Computed values

## Y₅Bi₃ in P6₃/mcm
r2SCAN+rVV10 results
remark: the magnetic order is undecided
net magnetic moment: 0.16 μB/atom

## LiAuGa in P-6m2
DFT (r2SCAN) results
net magnetic moment: 0.00 μB/atom

## ZnCo₁₅(CO₃)₁₆ in R-3
r2SCAN+U results
net magnetic moment: 0.04 μB/atom

## Th₃IrSe₂ in C2/m
DFT (r2SCAN) results
net magnetic moment: 0.00 μB/atom

## BaLa₂F₈ in C2/m
PBE0 results
net magnetic moment: 0.00 μB/atom

## PtGe₆₄ in R-3m
DFT-PBEsol results
net magnetic moment: 0.00 μB/atom

## Sc4C2Br5 in C2/m
r2SCAN+rVV10 results
net magnetic moment: 0.00 μB/atom

## La₂RhSi in Amm2
DFT (r2SCAN) results
net magnetic moment: 0.00 μB/atom

## 2H-NbS₂
r2SCAN+rVV10 results
net magnetic moment: 0.00 μB/atom

## ScIrO3 in Pnma
DFT (r2SCAN) results
net magnetic moment: 0.00 μB/atom

## CaZrNi₂As₂ in P-3m1
DFT (r2SCAN) results
net magnetic moment: 0.00 μB/atom

## Ba₂CaMgAl₂F₁₄ in C2/c
r2SCAN+rVV10 results
net magnetic moment: 0.00 μB/atom

## Th₅Pd₂ in C2/c
DFT (LDA) results
net magnetic moment: 0.00 μB/atom

## Co₁₇Ge₇O₃₂ in P-43m
hybrid DFT (HSE06) results
remark: the magnetic order is undecided
net magnetic moment: 0.66 μB/atom

## Sr₃La₄O₉ in Cc
DFT (r2SCAN) results
net magnetic moment: 0.00 μB/atom

## CdSn₂As₂ in R-3m
r2SCANh results
net magnetic moment: 0.00 μB/atom

## ErHg₂Pb in P4/mmm
r2SCAN+rVV10 results
remark: 4f moments left out
net magnetic moment: 0.00 μB/atom

## SbO₂ in Pnna
DFT (r2SCAN) results
net magnetic moment: 0.00 μB/atom

## TcSi₇O₁₆ in P1
r2SCAN0 results
remark: the magnetic order is undecided
net magnetic moment: 0.12 μB/atom

## BiMgO₃ in P2₁/c
DFT (r2SCAN) results
net magnetic moment: 0.00 μB/atom

## SrIr2O6 in Pnma
DFT (r2SCAN) results
net magnetic moment: 0.00 μB/atom

## Zn16SnGe8Si7N32 in P1
r2SCANh results
net magnetic moment: 0.00 μB/atom

## Cu₂₄P₇NSe₁₆S₁₆ in Cm
r2SCANh results
net magnetic moment: 0.00 μB/atom

## YCo₄B in P6/mmm
DFT (r2SCAN) results
remark: the magnetic order is undecided
net magnetic moment: 0.75 μB/atom
expt.: saturation moment per atom = 0.443 μB

## Bi₄MnSi₅O₁₈ in Pm
hybrid DFT (HSE06) results
remark: the magnetic order is undecided
net magnetic moment: 0.11 μB/atom

## Ti₃NbAl₂C₂ in P3m1
DFT (r2SCAN) results
net magnetic moment: 0.00 μB/atom

## Tm₂AlSi₂ in Immm
DFT (r2SCAN) results
remark: 4f moments left out
net magnetic moment: 0.00 μB/atom

## Cu₃₂MgCd₁₅O₆₄ in I-4
r2SCAN+U results
net magnetic moment: 0.00 μB/atom

## LiCaP in Pnma
DFT (r2SCAN) results
net magnetic moment: 0.00 μB/atom

## Ti₅In₂ in P2₁/m
DFT (r2SCAN) results
net magnetic moment: 0.00 μB/atom

## Hf2Ir in Pnma
DFT (r2SCAN) results
net magnetic moment: 0.00 μB/atom

## Hg₃ZnTe₄ in I-42m
HSE06+D3 results
net magnetic moment: 0.00 μB/atom